DFT-LDA predicts that Ti4P5 [I4/m] (remark: doubtful: it includes the strain energy of another functional's geometry) has an E_form of -1.0 eV/atom. r2SCAN meta-GGA predicts that Ge5Si4C3 [Pm] has an E_form of 0.4 eV/atom. RPA@r²SCAN gives W5Sn [Cmmm] an E_form of 0.3 eV/atom. DFT (PBEsol) predicts that CaCu3Si2 [P63/mmc] has an E_form of -0.3 eV/atom. PET-OMat-S (machine-learned potential) predicts that VFe2Ge [I4/mmm] has an E_form of -0.3 eV/atom. r2SCAN meta-GGA gives InGaB2P4 [P1] an E_form of -0.1 eV/atom. r²SCAN+SOC predicts that In3GaP3Sb [Amm2] has an E_form of -0.3 eV/atom. SevenNet-0+D3(BJ) (machine-learned potential) predicts that LuLF (LiLuF4) [I41/a] (C2/c starting geometry) has an E_form of -3.8 eV/atom. vdW-DF-cx predicts that Au2Cu3 [R-3m] (remark: doubtful: it includes the strain energy of another functional's geometry) has an E_form of 0.1 eV/atom. r2SCAN meta-GGA predicts that CsSrCaO6Cl [R3] has an E_form of -1.2 eV/atom. r2SCAN meta-GGA gives cesium hexafluoroiodate(V) (CsIF6) [R-3m] an E_form of -2.1 eV/atom. OFR2 gives Pt2AuTe6 [P-31m] an E_form of -0.3 eV/atom. HSE06 hybrid DFT gives Ti2TaMoCu2 [P4mm] an E_form of -0.1 eV/atom. DFT-LDA gives Ti6NiAl [Pm-3] (remark: doubtful: it includes the strain energy of another functional's geometry) an E_form of -0.2 eV/atom. MACE-MPA-0 (machine-learned potential) predicts that Pb5HgSe3Te3 [P3m1] has an E_form of -0.4 eV/atom. AM05 predicts that PaAsSe [P4/nmm] (remark: doubtful) has an E_form of -1.1 eV/atom. HSE06 hybrid DFT predicts that HfNi4Hg [F-43m] has an E_form of -0.3 eV/atom. r2SCAN meta-GGA predicts that Ti3Au2In [P4/mmm] (remark: doubtful: it includes the strain energy of another functional's geometry) has an E_form of -0.4 eV/atom. r2SCAN meta-GGA gives TiNbRu3Al3 [Pmm2] an E_form of -0.5 eV/atom. r2SCAN meta-GGA predicts that AgCu4S4 [P-3m1] has an E_form of -0.3 eV/atom. DFT (PBEsol) predicts that BaAg2ZnPb [Imm2] has an E_form of -0.2 eV/atom. rev-vdW-DF2 predicts that AuNCO [Pm] has an E_form of 0.5 eV/atom. PET-OMat-S+D3(BJ) (machine-learned potential) predicts that Li2TeCl6 [P-31m] (P-31m ordering, 33% unlike pairs) has an E_form of -1.1 eV/atom. PET-MAD-S 1.6 (machine-learned potential) gives Sr2Se3 [P-1] an E_form of -1.8 eV/atom. HSE06 hybrid DFT predicts that Pt2Si3 [P-3m1] (remark: doubtful: it includes the strain energy of another functional's geometry) has an E_form of -0.4 eV/atom. r2SCAN meta-GGA predicts that Fe2Sn [P-3m1] has an E_form of 0.2 eV/atom. DFT (PBEsol) gives Co2ScO6 [P-31m] an E_form of -1.7 eV/atom. MS2 predicts that V2Re2C3 [C2/m] (remark: doubtful: it includes the strain energy of another functional's geometry) has an E_form of -0.1 eV/atom. MACE-MPA-0 (machine-learned potential) gives Co6Ge5Al [Cmmm] an E_form of -0.2 eV/atom. BEEF-vdW gives MgCdGe2As4 [P1] (remark: doubtful: it includes the strain energy of another functional's geometry) an E_form of -0.2 eV/atom. BLYP gives In2Hf2O7 [C2/m] (remark: doubtful: it includes the strain energy of another functional's geometry) an E_form of -2.6 eV/atom. MACE-MPA-0 (machine-learned potential) gives KLaHf2O6 [Fm-3m] an E_form of -3.4 eV/atom.